formula	space group	system	method	remark	result	measured
AlGa₂P₃	P3m1, #156	-	HSE06@PBE	-	computed direct band gap 2.842 eV	-
Pb₃La	P4/mmm, #123	Laᵢ⁰ defect, under +1% of biaxial strain in the (001) plane, 32-atom cell	DFT (PBEsol)	-	DOS within ~0.4 eV of E_F 0.587 states/eV per atom	-
SrHf5	P2/m	(110) surface, 11.1 Å film	DFT (PBEsol)	-	electron work function 2.89 eV	-
PtCo₂Fe₃	P2/m, #10	Ni_Co defect (14-fold site), 25% Ni	DFT (PBE)	-	DOS within ~0.4 eV of E_F 0.845 states/eV per atom; spin polarization P close to the Fermi level -47.74 %; total spin magnetic moment of the cell 22.75 μB; largest atomic spin magnetic moment 2.843 μB	-
In₄AuIr	R3̄m, #166	-	PET-MAD-S 1.6 (machine-learned potential)	-	elastic constant C44 18.99 GPa	-
CuAgI₂ (112̄0) surface	P3m1, #156	4.3 Å film	DFT (PBE)	-	electron affinity (EA) 2.36 eV	-
Bi2Te3-type indium sesquitelluride	-	isolated sheet, 2 layers	DFT (PBE)	doubtful	DOS within ~0.2 eV of E_F 0.329 states/eV per atom	-
W₂Ta (101̄0) surface	P3̄m1, #164	15.8 Å film	revPBE	doubtful: it includes the strain energy of another functional's geometry	γ_surf 3.32 J/m²	-
CuZnSn	Fmmm	(110) surface, 4.5 Å film	DFT (PBEsol)	doubtful: it includes the strain energy of another functional's geometry	γ_surf 1.01 J/m²	-
ordered Ge₀.₅Si₂.₅N₄	Pm, #6	-	HSE06@PBE	-	computed largest energy gap near the Fermi level 5.457 eV; computed HOMO-LUMO gap 5.457 eV	-
TiVMnFe	P4mm	(110) surface, 6.1 Å film	DFT (PBEsol)	doubtful	γ_surf 3.13 J/m²	-
Ba₃Ge₂ (100) surface	P4₃2₁2, #96	12.5 Å film	r2SCAN meta-GGA	-	electron work function 2.42 eV	-
NiRuGe₂ (010) surface	Pmc2₁, #26	18.5 Å film	r2SCAN meta-GGA	doubtful	DOS within ~0.2 eV of E_F 0.343 states/eV per atom	-
WZ indium monophosphide	-	Cd_In defect, 1 in 18	SevenNet-l3i5 (machine-learned potential)	-	substitution energy E_sub 0.44 eV	-
Sn₂TiZrS₈	-	isolated sheet	RPBE	-	E_vac − E_VBM 6.44 eV	-
Ge2SiC	P-4m2	P substituting for Ge, 1 in 16	DFT (PBEsol)	-	substitution energy E_sub 0.07 eV	-
In₃ScO₆	R3, #146	Cd_In defect (site 3 of 3), 1 in 12	PET-OMat-S (machine-learned potential)	-	substitution energy E_sub 2.08 eV	-
Sn₂Hf₂S₃Se₅	Cm, #8	isolated sheet, 2 layers	PBE+D3(BJ)	-	cleaving energy 0.40 J/m²	-
SnSi₂ (112̄0) surface	P3̄m1, #164	4.1 Å film, hydrogen-capped	HSE06 hybrid DFT	-	computed direct band gap 2.686 eV	-
ZrTa₂HfSi₄	Pmm2, #25	under +2% of biaxial strain in the (001) plane ({10-10} on the underlying hexagonal axes)	rSCAN	-	DOS within ~0.4 eV of E_F 0.404 states/eV per atom	-
high quartz (silicon(IV) oxide)	-	-	PBE+D3	-	computed bandgap energy 5.69 eV	SiO2 (phase not stated): band gap 9.0 eV (indirect)
hcp zinc metal (0001) surface	-	4.9 Å film	PBE+D3(BJ)	-	γ_surf 0.83 J/m²	surface energy 0.575 J/m² (hcp, single crystal, (0001) face, cleavage)
B1 yttrium monoselenide	-	Te_Se defect, 1 in 16	r2SCAN meta-GGA	-	a-axis lattice constant 5.788 Å; average nearest-neighbor distance at the 6-coordinate dopant site 3.029 Å; atomic volume change ΔΩ/Ω_0 1.498 %	-
LiPF6	R-3	Nb substituting for P, 1 in 4	r2SCAN meta-GGA	-	substitution energy E_sub -3.30 eV	-